{"compound": "ReSTe", "space_group": "F-43m", "system": "(001) facet, 15.3 Å film", "method": "LDA", "remark": "doubtful: it includes the strain energy of another functional's geometry", "specific surface energy [J m-2]": 0.8}
{"compound": "Sn3SeTe2", "space_group": "P-3m1", "system": "(11-20) facet, 8.7 Å film", "method": "PET-OMat-S (machine-learned potential)", "specific surface energy [J m-2]": 0.2}
{"compound": "PtNi6", "space_group": "C2/m", "system": "(100) surface, 9.9 Å film", "method": "LDA", "specific surface energy [J m-2]": 3.0}
{"compound": "iron pyrite (FeS2)", "system": "(001) facet, 10.7 Å film", "method": "PBEsol", "remark": "doubtful", "specific surface energy [J m-2]": 1.4}
{"compound": "YAg2", "space_group": "I4/mmm", "system": "(100) facet, 9.1 Å film", "method": "PW91", "remark": "doubtful: it includes the strain energy of another functional's geometry", "specific surface energy [J m-2]": 1.2}
{"compound": "hcp germanium", "space_group": "P63/mmc", "system": "(0001) facet, 5.0 Å film", "measured": "Ge (Fd-3m): surface energy = 1.06 J/m² ({111} implied)", "method": "PET-OMat-S (machine-learned potential)", "specific surface energy [J m-2]": 0.3}
{"compound": "Fe2CoPd", "space_group": "Cmcm", "system": "(001) surface, 8.1 Å film", "method": "EAM (force field)", "specific surface energy [J m-2]": 1.6}
{"compound": "TaVO5", "space_group": "P21/m", "system": "(001) surface, 12.4 Å film", "method": "LDA+U", "remark": "doubtful: it includes the strain energy of another functional's geometry", "specific surface energy [J m-2]": 0.9}
{"compound": "CaCo2P2", "space_group": "I4/mmm", "system": "(100) facet, 7.6 Å film", "method": "LDA", "specific surface energy [J m-2]": 1.7}
{"compound": "In2GaAs2Sb", "space_group": "P3m1", "system": "(11-20) facet, 6.5 Å film", "method": "PBEsol", "specific surface energy [J m-2]": 0.5}
{"compound": "BaFe2PAs", "space_group": "I4mm", "system": "(100) surface, 3.8 Å film", "method": "PBEsol", "specific surface energy [J m-2]": 1.4}
{"compound": "boron nitride (BN)", "space_group": "F-43m", "system": "(110) facet, 10.3 Å film", "method": "PBE", "specific surface energy [J m-2]": 2.8}
{"compound": "α-cristobalite SiO2", "space_group": "P41212", "system": "(001) surface, 8.8 Å film", "measured": "SiO2 (phase not stated): mean surface energy = 0.307 J/m² (silica)", "method": "PET-OMat-S (machine-learned potential)", "specific surface energy [J m-2]": 1.9}
{"compound": "lanthanum orthoantimonate (LaSbO4)", "space_group": "Pbcn", "system": "(010) facet, 19.4 Å film", "method": "PBE", "remark": "doubtful: it includes the strain energy of another functional's geometry", "specific surface energy [J m-2]": 0.9}
{"compound": "HfNbC2", "space_group": "P-6m2", "system": "(11-20) surface, 4.8 Å film", "method": "PBE", "specific surface energy [J m-2]": 3.3}
{"compound": "Pb4SnS2Te3", "space_group": "R-3m", "system": "(11-20) facet, 8.8 Å film", "method": "BLYP", "remark": "doubtful: it includes the strain energy of another functional's geometry", "specific surface energy [J m-2]": 0.0}
{"compound": "VAl", "space_group": "P4/mmm", "system": "(110) facet, 7.6 Å film", "method": "PBEsol", "remark": "doubtful: it includes the strain energy of another functional's geometry", "specific surface energy [J m-2]": 2.0}
{"compound": "In2S2Se", "space_group": "C2", "system": "(100) facet, 9.9 Å film", "method": "PBE", "specific surface energy [J m-2]": 0.3}
{"compound": "zinc-blende aluminum phosphide", "space_group": "F-43m", "system": "(110) facet, 9.7 Å film", "method": "PET-OMat-S (machine-learned potential)", "specific surface energy [J m-2]": 0.9}
{"compound": "PdNiSi", "space_group": "P-62m", "system": "(10-10) surface, 5.3 Å film", "method": "PBE", "specific surface energy [J m-2]": 1.7}
{"compound": "Cu3Au-type Pt3Zn", "system": "(111) facet, 8.9 Å film", "method": "MACE-MPA-0 (machine-learned potential)", "specific surface energy [J m-2]": 1.5}
{"compound": "AlGaAs2", "space_group": "P4/mmm", "system": "(110) surface, 13.4 Å film", "method": "PBE+D3(BJ)", "remark": "doubtful: it includes the strain energy of another functional's geometry", "specific surface energy [J m-2]": 0.7}
{"compound": "LaAgAl3", "space_group": "I4mm", "system": "(100) facet, 8.7 Å film", "method": "PBE", "specific surface energy [J m-2]": 1.1}
{"compound": "IrAgTe4", "space_group": "P21/c", "system": "(010) surface, 13.2 Å film", "method": "LDA", "remark": "doubtful: it includes the strain energy of another functional's geometry", "specific surface energy [J m-2]": 0.7}